Computed values

[harmonic transition-state theory on RPBE//rev-vdW-DF2] reaction Mo(N(CH3)2)2N* + H* → Mo(N(CH3)2)N* + HN(CH3)2* on Mo/N-terminated β-Mo2N(001) (remark: the saddle is only one stage's, and another may be higher; DFT didn't follow the whole path): log10 of the forward reaction rate per site in s⁻¹ at unit coverages and 200 °C = -3.2, log10 of the forward reaction rate per site in s⁻¹ at unit coverages and 300 °C = -0.3, log10 of the forward reaction rate per site in s⁻¹ at unit coverages and 400 °C = 1.7, log10(k_rev/s⁻¹) at 300 °C, per site at unit coverages = 4.2
[r2SCAN+rVV10] a free-standing (111) film of 5 cation layers cut from monoclinic (P21/c) Hf0.5Zr0.5O2, Hf and Zr in alternate planes, with 1 H2O taken up on each face per 49 Å² cell (remark: not checked against measurements; sensitive to the arrangement of H): mean d(M–O_2c) on the higher-E_vac face = 2.02 Å, ⟨q_Bader⟩ of O bound to 2 cations at the higher-E_vac surface = -1.29 e, mean d(M–O_3c) on the higher-E_vac face = 2.14 Å, ⟨q_Bader⟩ of O bound to 3 cations at the higher-E_vac surface = -1.33 e, mean d(M–O_4c) on the higher-E_vac face = 2.20 Å, ⟨q_Bader⟩ of O bound to 4 cations at the higher-E_vac surface = -1.35 e
[B3LYP-D4/C-PCM] intermediate in the aqueous cleavage of the Si-O bond of Si(OH)3-OB(OH)2 (a cluster model of borosilicate glass) by HF with H3O⁺, 3 further explicit waters, etchant at 1 mol/L, its parts already together, associative path; at this point: adduct: d(Si–O) for the bond to the leaving group = 1.636 Å, silicon–fluorine distance in the new bond = 1.708 Å, angle between the newly formed bond and the leaving-group bond = 93 °
[r2SCAN+rVV10] Si₀.₅Ge₀.₅(100)-p(2×2) (clean, asymmetric-dimer model), Mo atom (in ClMoO2; bonded to 2 O and Cl, and to Ge of the surface) of reacted MoO2Cl2 (split into ClMoO2 (on Ge and Si) and Cl (on Si)), surface coverage 0.82 nm⁻² (remark: one random arrangement of the alloy; other products may be lower): length of the shortest molybdenum–oxygen bond = 1.67 Å, max. Mo-O bond distance = 1.90 Å, bond distance R(Mo–Cl) = 2.24 Å, r(Mo_ads–Ge_surf) = 2.45 Å, z coordinate relative to the highest non-hydrogen atom of the slab without adsorbate = 1.5 Å
[HSE06 on r2SCAN geometries] a-InGaZnO₄ at a low density of 5.53 g/cm³, O atom (bonded to 1 In, 1 Ga and 1 Zn; 2.78 Å from the defect) at interstitial H (charge -1; as H on metal; nearest metals Zn at 1.6 Å, Zn at 1.7 Å, Zn at 2.5 Å, Zn at 2.9 Å and Zn at 3.1 Å) (remark: such values missed their lab check; a learned potential made the glass; usually not the lowest form at this charge; includes a lasting rearrangement of the glass): electric quadrupole coupling constant C_Q of the O-17 nucleus = 4.83 MHz
[transition-state theory on optB88-vdW//r2SCAN+rVV10] a-SiO₂ with an OH site density of 4.1 sites/nm², reaction O-H* + HfCl4 → O-HfCl3* + HCl at a full inhibitor layer of butylphosphonic acid (bound by BuPO3H2 + OH* → PC4H10O3* + H2O; 3.4 per nm²), 1.45 nm² slab cell, gas phase at 10 Pa (remark: not checked against measurements; an unconfirmed saddle; one patch of a glass that a learned potential made; the separated products may be too high; the slab has a lower form; with estimated vibrations): log10 of the net rate per site in s⁻¹ at 150 °C, ignoring competing reactions = -15.5, log10 of the net rate per site in s⁻¹ at 250 °C, ignoring competing reactions = -10.2, log10 of the net rate per site in s⁻¹ at 350 °C, ignoring competing reactions = -6.6
[transition-state theory on r2SCAN+rVV10] bare (-111) surface of monoclinic HfO₂, ligand transfer O* + NbCl5 → O-NbCl4* + Cl*, which hands Cl to a top Hf atom (originally bonded to 6 O), 1.31 nm² slab cell (remark: not checked against measurements; a higher saddle may lie on the way): lg(k/s⁻¹) at 150 °C, reactant already adsorbed = 7.7, lg(k/s⁻¹) at 250 °C, reactant already adsorbed = 8.6, lg(k/s⁻¹) at 350 °C, reactant already adsorbed = 9.2
[LDA + Kubo-Greenwood on PBEsol geometries] ScAl (Pm-3m, #221), chemical (antisite) disorder, chemical long-range order 0.75 on a scale from 0 for random to 1 for ordered, stationary atoms, mean over directions (remark: not checked against measurements; run without spin, though such a defect may be magnetic): residual resistivity ρ0 = 156 μΩ·cm